{"compound": "HfZrO4", "space_group": "Pc", "system": "F on O's site next to La on Zr's site, polar orthorhombic phase, Hf and Zr in alternate (001) planes, charge +1, spin 1/2, on the O site with 2 Hf and 1 Zr at a mean 2.11 Å, about C1 symmetry", "method": "hybrid DFT (HSE06)", "remark": "a lower, rearranged state exists", "integrated spin density summed over all F sites [electrons]": 0.00, "integrated spin density summed over all Hf sites [electrons]": -0.01, "integrated spin density summed over all La sites [electrons]": 0.03, "integrated spin density summed over all O sites [electrons]": 0.99, "integrated spin density summed over all Zr sites [electrons]": -0.02}
{"compound": "zinc-blende Si0.5Ge0.5", "system": "F-O pair (F_i–O_i), ordered alloy, q = 0, S = 1/2, near-Cs symmetry", "method": "PBEsol on HSE06 geometries", "remark": "this charge is never the stable one; sensitive to the k-mesh", "integrated spin density summed over all F sites [electrons]": 0.01, "integrated spin density summed over all Ge sites [electrons]": 0.56, "integrated spin density summed over all O sites [electrons]": 0.03, "integrated spin density summed over all Si sites [electrons]": 0.40}
{"compound": "monoclinic hafnia", "space_group": "P21/c, No. 14", "system": "Nb-F pair (Nb_Hf–F_i), q = -2, S = 1, approximate C1 symmetry", "method": "r2SCAN on HSE06 geometries", "integrated spin density summed over all F sites [electrons]": 0.01, "integrated spin density summed over all Hf sites [electrons]": 0.14, "integrated spin density summed over all Nb sites [electrons]": 1.43, "integrated spin density summed over all O sites [electrons]": 0.43}
{"compound": "monoclinic gallium(III) oxide", "system": "F-Fe pair (F_O–Fe_Ga), charge 0, spin 2, on the O site with 3 Ga at a mean 1.91 Å and the Ga site with 6 O at a mean 2.00 Å, about C1 symmetry", "method": "r2SCAN on HSE06 geometries", "integrated spin density summed over all F sites [electrons]": 0.03, "integrated spin density summed over all Fe sites [electrons]": 3.65, "integrated spin density summed over all Ga sites [electrons]": 0.02, "integrated spin density summed over all O sites [electrons]": 0.30}